With PBEsol on HSE06 geometries, we obtain for La on Hf's site next to interstitial H in monoclinic HfO2 (P21/c) (charge +1, spin 1/2, about C1 symmetry, nucleus: Hf with 7 O at 2.02 to 2.47 Å, 2.05 Å from the atom with the most spin) an atomic spin population (Voronoi partitioning) of -0.009 electrons.
With DD-PBE0 on HSE06 geometries, we obtain for Cu on Si's site in diamond cubic Si (Fd-3m) (charge +1, spin 1, about C3v symmetry, nucleus: Cu with 4 Si at 2.35 to 2.42 Å, part of the defect and with the most spin) (remark: the ground state is unsure) an atomic spin population (Voronoi partitioning) of 0.326 electrons.
Calculations on C<sub>i</sub> in 4H-SiC (4H polytype, charge +1, spin 1/2, about C1 symmetry, nucleus: Si with 4 C at 1.82 to 1.87 Å, 1.82 Å from the atom with the most spin) with r2SCAN on HSE06 geometries yield an atomic spin population (Voronoi partitioning) of 0.019 electrons.
Calculations on C on Si's site next to O on N's site in β-Si3N4 (P63/m) (charge -2, spin 1/2, on the N site with 3 Si at a mean 1.74 Å, about C1 symmetry, nucleus: Si with 4 N at 1.71 to 1.74 Å, 2.51 Å from the atom with the most spin) with hybrid DFT (HSE06) yield an atomic spin population (Voronoi partitioning) of 0.023 electrons, a s-orbital spin population in the atom's PAW sphere of 0.007 electrons, a p-orbital spin population in the atom's PAW sphere of 0.009 electrons and an integrated d spin density inside the atomic PAW sphere of 0.003 electrons.